DFT results

We ran r2SCAN on Ag [Im-3m] (+2.4% uniaxial strain along [001]) and found that its density of states within about 0.2 eV of the Fermi level is 0.269 states/eV per atom, its mean Fermi velocity is 14.45 10⁵ m/s and its uniaxial stress, positive in tension is -1.231 GPa. When NbTe2 [P63/mmc] (+2% biaxial strain in the (0001) plane) is calculated with LDA (VWN), the density of states within about 0.4 eV of the Fermi level is 0.687 states/eV per atom.